Calculated properties

formula & space group & system & theory & remark & result \\
\hline
cubic AlMo3 & Pm-3n & vacancy-mediated Si diffusion, from substitutional Si on the Mo sublattice plus an Mo vacancy, the most stable pair having Si on an Al site & r2SCAN meta-GGA & not checked against measurements; an upper bound; activation energies built on it missed their lab check & activation energy for migration in three dimensions 2.91 eV; highest saddle-point energy for solute jumps, relative to the most stable solute–vacancy pair 2.20 eV \\
cubic AlRu & Pm-3m & vacancy-mediated Y diffusion, replacing ruthenium, with a ruthenium-site vacancy as its partner & PBEsol on r2SCAN geometries & not checked against measurements; an upper bound; activation energies built on it missed their lab check & activation energy for migration in three dimensions 2.20 eV; highest saddle-point energy for solute jumps, relative to the most stable solute–vacancy pair 1.14 eV \\
orthorhombic SiTi & Pnma & Ag interstitial migration, b < c < a & optB86b-vdW on r2SCAN geometries & not checked against measurements & diffusion barrier along [010] 1.63 eV; activation energy for migration in three dimensions 2.03 eV; solution energy at the highest saddle point, relative to bulk Ag 6.65 eV; relative energy of the true interstitial configuration, referenced to the most stable configuration with the atom on a host site 0.17 eV; migration barrier for purely interstitial diffusion, without occupying a host lattice site 1.46 eV \\
theta-NTa & P-6m2 & diffusion of Ta-site Ni via Ta vacancies, path: the lowest for long-range travel within one plane & DFT (PBEsol) & not checked against measurements & diffusion barrier 2.95 eV \\
NiSi2 & Fm-3m & Rh migration by the vacancy mechanism, on Ni's site, paired with a vacancy of Ni & optB86b-vdW on r2SCAN geometries & not checked against measurements; an upper bound; activation energies built on it missed their lab check & activation energy for migration in three dimensions 3.69 eV; highest saddle-point energy for solute jumps, relative to the most stable solute–vacancy pair 3.32 eV \\
hexagonal B2Zr & P6/mmm & vacancy-mediated Ca diffusion, replacing zirconium, with a zirconium-site vacancy as its partner & RPBE on r2SCAN geometries & not checked against measurements; activation energies built on it missed their lab check & migration energy in the (001) plane 5.52 eV; upper-bound activation energy for migration in three dimensions 7.87 eV; highest saddle-point energy for solute jumps, relative to the most stable solute–vacancy pair 3.37 eV \\
cubic AlIr & Pm-3m & vacancy-mediated Sb diffusion, replacing iridium, with an iridium-site vacancy as its partner & optB86b-vdW on r2SCAN geometries & not checked against measurements; an upper bound; activation energies built on it missed their lab check & activation energy for migration in three dimensions 3.80 eV; highest saddle-point energy for solute jumps, relative to the most stable solute–vacancy pair 1.18 eV \\
Ti2AlC & P63/mmc & Rh migration by the vacancy mechanism, on Al's site, paired with a vacancy of Al & optB86b-vdW on r2SCAN geometries & not checked against measurements; activation energies built on it missed their lab check & migration energy in the (001) plane 0.84 eV; highest saddle-point energy for solute jumps, relative to the most stable solute–vacancy pair 0.26 eV \\
hexagonal AlCV2 & P63/mmc & vacancy-mediated Bi diffusion, replacing aluminum, with an aluminum-site vacancy as its partner & optB86b-vdW on r2SCAN geometries & not checked against measurements; activation energies built on it missed their lab check & migration energy in the (001) plane 0.84 eV; highest saddle-point energy for solute jumps, relative to the most stable solute–vacancy pair 0.46 eV \\
diffusion of the pair of substitutional Mo and a vacancy on Ni sites along the Σ5 (310)[001] symmetric tilt grain boundary in CsCl-type NiAl & - & - & DFT (PBEsol) & not checked against measurements; a lower path may exist & diffusion barrier along [001] 2.26 eV \\
hexagonal B2Ti & P6/mmm & vacancy-mediated Sc diffusion, replacing titanium, with a titanium-site vacancy as its partner & RPBE on r2SCAN geometries & not checked against measurements; activation energies built on it missed their lab check & migration energy in the (001) plane 5.75 eV; upper-bound activation energy for migration in three dimensions 8.98 eV; highest saddle-point energy for solute jumps, relative to the most stable solute–vacancy pair 5.00 eV \\
diffusion of the pair of substitutional Sn and a vacancy on Ni sites in bulk MnP-type NiSi & - & - & DFT (PBEsol) & not checked against measurements; the defect's lowest form includes an antisite, and might come apart & migration barrier Em 2.46 eV \\
Ti3SiC2 & P63/mmc & Ge migration by the vacancy mechanism, on Si's site, paired with a vacancy of Si & optB86b-vdW on r2SCAN geometries & not checked against measurements; activation energies built on it missed their lab check & migration energy in the (001) plane 0.74 eV; highest saddle-point energy for solute jumps, relative to the most stable solute–vacancy pair 0.74 eV \\
cubic RuSi & Pm-3m & vacancy-mediated K diffusion, replacing silicon, with a silicon-site vacancy as its partner & r2SCAN meta-GGA & not checked against measurements; activation energies built on it missed their lab check & activation energy for migration in three dimensions 1.61 eV; highest saddle-point energy for solute jumps, relative to the most stable solute–vacancy pair 1.25 eV \\
cubic AsB & - & C interstitial migration, path: the lowest for long-range travel, charge 0 & DFT (PBEsol) & a change of spin could lower the barrier; not checked against measurements & diffusion barrier 1.11 eV; volume of migration, defined as +∂Em/∂p 0.8 Å3; biaxial strain sensitivity of the activation energy for migration, (001) plane, tension positive, signed minimum over orientations -51 meV/%; dE_m/dε for in-plane biaxial strain, (001) plane (ε > 0 in tension, max. over orientations) 69 meV/%; min. dE_m/dε over orientations (uniaxial stress ∥ [110], tensile ε > 0) -97 meV/%; largest (most positive) strain coefficient of the migration energy among orientations, under uniaxial tension along [110] 61 meV/% \\
cubic AlOs & Pm-3m & vacancy-mediated Na diffusion, replacing osmium, with an osmium-site vacancy as its partner & r2SCAN meta-GGA & not checked against measurements; an upper bound; activation energies built on it missed their lab check & activation energy for migration in three dimensions 3.02 eV; highest saddle-point energy for solute jumps, relative to the most stable solute–vacancy pair 0.81 eV \\